Simulation summary

An O vacancy (charge +1) in a-InGaZnO (In:Ga:Zn = 3:2:1) was studied in LAK on r2SCAN geometries (remark: not checked against measurements; a learned potential made the glass; such forms are almost never the stable ones; most sites may ionize in a larger cell), where its average overall EPR linewidth (standard deviation) from In, Ga and H hyperfine interactions for 17 sites equals 192.2 mT, its square root of the second central moment of the full In, Ga and H EPR hyperfine pattern, minimum over 17 sites equals 37.1 mT, its square root of the second central moment of the full In, Ga and H EPR hyperfine pattern, maximum over 17 sites equals 473.2 mT and its SD (1σ) of the rms width of the whole EPR hyperfine pattern (In, Ga and H nuclei, 17 sites) equals 132.9 mT.

The band of the Si-H stretch of SiH2 bonded to two Si (the higher in wavenumber of 2 such; one mode per cell) at the reacting site before the step H* + H* → H2(g) (with both atoms from the first of two neighbouring top atoms that aren't dimerised (SiH-H and GeH-H); each site atom also has an outer H) on H:Si(001)-2×1 (slab model with a cell area of 2.4 nm²) was studied in DFT (PBEsol) (remark: not checked against measurements; rough, from few k-points), where its IIR per cell (in-plane, x + y) equals 71 km/mol.

Within r2SCAN meta-GGA, an O atom (bonded to 2 Ga and 2 Zn; 2.99 Å from the defect) at interstitial H (charge -1; as a hydroxyl; nearest metals Ga at 2.2 Å, Ga at 2.3 Å, Ga at 2.6 Å, Zn at 2.7 Å and Ga at 2.8 Å) in amorphous InGaZnO4 (cooled at 270 K/ps) (remark: such values missed their lab check; a learned potential made the glass; metals trap two of the electrons, and in HSE06 such forms are almost never as stable as charge +1; includes a lasting rearrangement of the glass) is found to have an electric quadrupole coupling constant C_Q of the O-17 nucleus of -3.47 MHz and an asymmetry ηQ of the quadrupole coupling tensor of 0.50.

trimethyl(pyrrolidino)silane adsorbed on α-cristobalite SiO2(101) with 2.4 OSiMe3 and 2.4 OH per nm² (adsorbed as the whole molecule, 0.61 per square nanometre) was studied in rev-vdW-DF2//r2SCAN+rVV10 (remark: not checked against measurements; distant slab atoms move, so it may depend on the cell's size; one of several forms of this termination), where its adsorbate binding energy Eb (more negative = stronger binding) equals -0.57 eV.

The reaction LaI2* + F* + HI(g) → LaI3* + HF(g) at a top La atom (originally bonded to 9 F) on (0001) surface of LaF3 (in-plane supercell area: 1.33 nm2) was studied in r2SCAN+rVV10 (remark: not checked against measurements), where its reaction energy of the ligand's uptake equals -0.08 eV.

the reaction acac* + HI* → Hacac* + I* on Mo(110) (Hacac: acetylacetone (enol), acac: acetylacetonate) was studied in harmonic transition-state theory on r2SCAN+rVV10//rev-vdW-DF2 (remark: the same calculation in rev-vdW-DF2 missed its lab check on barriers), where its base-10 logarithm of the per-site forward rate constant in s⁻¹ at 200 °C and unit coverages equals 11.4, its base-10 logarithm of the per-site forward rate constant in s⁻¹ at 300 °C and unit coverages equals 11.5, its base-10 logarithm of the per-site forward rate constant in s⁻¹ at 400 °C and unit coverages equals 11.6 and its log10 of the reverse rate constant in s⁻¹ at 300 °C, per site at unit coverages equals 1.4.

a stack of amorphous HfO2 and amorphous SiO2 between TiN(001) electrodes with 1.7 more O per nm² (interface 2 (with the amorphous SiO2)) was studied in r2SCAN meta-GGA (remark: one small model of the interface; the same calculation in HSE06 failed its lab check on electron barriers), where its p-type SBH, EF − E_VBM(oxide) equals 3.56 eV.

Within r2SCAN on HSE06 geometries, a nitrogen interstitial defect (N_i) in 3C-SiC (3C polytype, charge 0, spin 1/2, about C2v symmetry, nucleus: Si with 1 N at 1.70 Å and 3 C at 1.85 to 1.90 Å, 2.52 Å from the atom with the most spin, mean of 2 alike) is found to have a spin density integrated over the atom's Voronoi cell of 0.020 electrons.